r2SCAN meta-GGA predicts that YLaInSn (space group F-43m, cubic) (lattice parameters set to CaLaInSn values) (remark: without LO-TO splitting) has a highest optical phonon frequency at Γ of 110 cm^-1.